Computed values

According to r²SCAN+rVV10, one K atom on a perfect GaS monolayer without a substrate (remark: not checked against measurements) has an Eb for penetration through the sheet, from the landing site of 4.12 eV.

At the RPBE on r²SCAN+rVV10 geometries level, one Li atom on free-standing pristine monolayer 1H-MoS2 (remark: not checked against measurements) shows an Eb for penetration through the sheet, from the landing site of 4.32 eV.

At the RPBE on r²SCAN+rVV10 geometries level, Li adatom on pristine freestanding monolayer h-BN (remark: not checked against measurements) shows an Eb for penetration through the sheet, from the landing site of 6.64 eV.

According to rev-vdW-DF2 on r²SCAN+rVV10 geometries, one Mn atom on free-standing pristine monolayer GaS (remark: not checked against measurements; a trap on the path costs more to leave; assumes that the spin changes freely) has an Eb for penetration through the sheet, from the landing site of 0.17 eV.